ordered W0.4Mo0.6 (I4/mmm, No. 139)
functional: DFT-r2SCAN
density of electronic states g(E) within roughly 0.2 eV on either side of the Fermi level: 0.494 states/eV per atom

Zr3Fe2Cu (P4/mmm), (101) surface, 8.9 Å film
functional: r2SCAN+rVV10
vacuum work function: 3.78 eV

2H β-GaSe, iridium substitutional on gallium (Ir_{Ga}), sublattice concentration 1/16
functional: BEEF-vdW
calculated E_LUMO − E_HOMO: 0.000 eV

Ti3TaNb (C2/m)
functional: DFT-r2SCAN
ΔHf: 0.06 eV/atom

NbGeAs (P4/nmm), neutral Ge interstitial, 24-atom cell
functional: DFT-r2SCAN
density of electronic states g(E) within roughly 0.4 eV on either side of the Fermi level: 0.352 states/eV per atom

Na3AgTe4O14 (C2/m, No. 12)
functional: DFT-r2SCAN
remark: doubtful: the gap is so narrow that the bands may be crossed or inverted
calculated VBM–CBM gap: 0.07 eV

intermetallic CrRu3(0001) slab (P63/mmc, No. 194), d_slab = 8.4 Å
functional: DFT-r2SCAN
density of electronic states g(E) within roughly 0.2 eV on either side of the Fermi level: 1.045 states/eV per atom

Hf5S8Se2, neutral Hf vacancy (next to 4 S and 2 Se) in a sheet, 30-atom cell, from the pure elements
functional: DFT-HSE06
remark: doubtful: it includes the strain energy of another functional's geometry
formation energy: 8.31 eV

L12 Pd3Sn (Pm-3m, No. 221), arsenic substitutional on tin (As_{Sn}), sublattice concentration 1/8
functional: r2SCAN+rVV10
calculated E_LUMO − E_HOMO: 0.000 eV

CuSO4 (P-42c)
functional: DFT-r2SCAN
density of electronic states g(E) within roughly 0.4 eV on either side of the Fermi level: 0.251 states/eV per atom
degree of spin polarisation around EF: -76.71 %
maximum local spin moment: 0.686 Bohr magnetons
lab value: CuSO4 (Pnma): ordered moment = 0.83 μB (for Cu, 4.2 K)

thorium carbide ThC, (001) slab, around 8 angstroms thick, outermost thorium swapped out for niobium
functional: DFT-HSE06
density of electronic states g(E) within roughly 0.2 eV on either side of the Fermi level: 0.395 states/eV per atom

intermetallic Ti8Mn2Co5Rh (I4/mmm, No. 139)
functional: DFT-r2SCAN
calculated VBM–CBM gap: 0.00 eV

Hf2SnSe4Te2 (P3m1, No. 156), indium substitutional on hafnium (In_{Hf}) (next to 3 Se and 3 Te), sublattice concentration 1/8
functional: r2SCAN-L
density of electronic states g(E) within roughly 0.4 eV on either side of the Fermi level: 0.196 states/eV per atom

lead cadmium tin telluride PbCdSn2Te4 (Pmmm, No. 47)
functional: PET-OMat-S (machine-learned potential)
ΔHf: -0.32 eV/atom

Sr2HgO2Br2 (C2/m, No. 12), indium substitutional on mercury (In_{Hg}), sublattice concentration 1/4
functional: r2SCAN+D3(BJ)-ATM
net μ_spin per cell: 1 Bohr magnetons
maximum local spin moment: 0.201 Bohr magnetons

Ta16Ru2C9 (C2/m), middle pair
functional: DFT-r2SCAN
shortest Ru···Ru pair distance d_min: 4.288 Å

strontium vanadium oxide SrV4O10 (P-1, No. 2), palladium substitutional on vanadium (Pd_{V}) (site 2 of 4), sublattice concentration 1/8
functional: DFT-HSE06
ΔE_sub: 8.30 eV

intermetallic TaCu2Co3Al3 (Amm2, No. 38)
functional: DFT-r2SCAN
average distance d_avg from Ta to the 13 nearest atoms: 2.710 Å

cesium strontium tin sulfide Cs2SrSn2S4 (C2/m, No. 12)
functional: PET-OMat-S (machine-learned potential)
remark: without LO-TO splitting
highest Γ-point phonon frequency: 281 cm⁻¹

BaPt2As2 (I4/mmm), (100) surface, 4.5 Å film
functional: r2SCAN+SOC
remark: doubtful: it includes the strain energy of another functional's geometry
E_surf: 0.84 J m⁻²

α-GeSe (Pnma), Nb substituting for Ge, 12.5% Nb
functional: GAM
remark: doubtful: the moment doesn't fit the electron count, so bands are partly filled on this k-mesh
calculated E_LUMO − E_HOMO: 0.000 eV

Zr8Ge2C3N3 (P-3m1, No. 164), neutral carbon vacancy (V_{C}) (site 2 of 2), pure-element reservoirs, 48-atom supercell
functional: PET-MAD-S 1.6 (machine-learned potential)
formation energy: 2.34 eV

sodium palladium silicide NaPd3Si2 (Imm2, No. 44), neutral silicon vacancy (V_{Si}) (site 1 of 2), simulation box of 36 atoms
functional: r2SCAN+SOC
density of electronic states g(E) within roughly 0.4 eV on either side of the Fermi level: 0.267 states/eV per atom

intermetallic FeGa3 (P42/mnm, No. 136), osmium substitutional on iron (Os_{Fe}), sublattice concentration 1/8
functional: DFT (LDA)
calculated largest gap near EF: 0.384 eV
calculated E_LUMO − E_HOMO: 0.384 eV